According to r2SCAN, a Ga atom (bonded to 4 O; 2.78 Å from the defect) at an O vacancy (charge +2; the missing O was bonded to 3 In and 1 Ga; nearest metals In at 2.0 Å, In at 2.2 Å, Ga at 2.8 Å, In at 2.8 Å and In at 3.5 Å) in a-InGaZnO4 (cooling rate 270 K/ps) (remark: not checked against measurements; a learned potential made the glass; the structure isn't a minimum in HSE06; includes a lasting rearrangement of the glass; without the cell's charged background, about 0.2 eV higher per unit of positive charge; with the core hole its sign may differ) has an initial-state chemical shift of the Ga 1s binding energy from its mean in the defect-free film of 0.24 eV and a Ga 1s binding energy shift without final-state effects, relative to the same atom in the absence of the defect of -0.36 eV.
According to r2SCAN, a Ga atom (bonded to 4 O; 3.16 Å from the defect) at an O vacancy holding one H (charge +1; as H on metal; the missing O was bonded to 2 Ga and 1 Zn; nearest metals Zn at 1.9 Å, Ga at 1.9 Å, Ga at 1.9 Å, Ga at 3.2 Å and Ga at 3.4 Å) in amorphous 1:1:4 indium-gallium-zinc oxide (remark: not checked against measurements; a learned potential made the glass; without the cell's charged background, about 0.2 eV higher per unit of positive charge; with the core hole its sign may differ) has an initial-state chemical shift of the Ga 1s binding energy from its mean in the defect-free film of 0.12 eV and a Ga 1s binding energy shift without final-state effects, relative to the same atom in the absence of the defect of 0.31 eV.
According to r2SCAN, a Ga atom (bonded to 4 O; 3.91 Å from the defect) at an O vacancy holding one H (charge +1; as H on metal; the missing O was bonded to 3 Ga; nearest metals Ga at 1.7 Å, Ga at 1.9 Å, Ga at 2.1 Å, Ga at 3.3 Å and Ga at 3.4 Å) in amorphous Ga2O3 (remark: not checked against measurements; a learned potential made the glass; without the cell's charged background, about 0.2 eV higher per unit of positive charge; with the core hole its sign may differ) has an initial-state chemical shift of the Ga 1s binding energy from its mean in the defect-free film of 0.05 eV and a Ga 1s binding energy shift without final-state effects, relative to the same atom in the absence of the defect of 0.05 eV.
According to r2SCAN, a Ga atom (bonded to 4 O; 3.54 Å from the defect) at interstitial H (charge +1; as a hydroxyl; nearest metals Ga at 2.4 Å, In at 2.6 Å, Ga at 2.9 Å, In at 3.0 Å and In at 3.2 Å) in amorphous In-Ga oxide (In:Ga = 1:1) (remark: not checked against measurements; a learned potential made the glass; without the cell's charged background, about 0.2 eV higher per unit of positive charge; with the core hole its sign may differ) has an initial-state chemical shift of the Ga 1s binding energy from its mean in the defect-free film of -0.15 eV and a Ga 1s binding energy shift without final-state effects, relative to the same atom in the absence of the defect of 0.06 eV.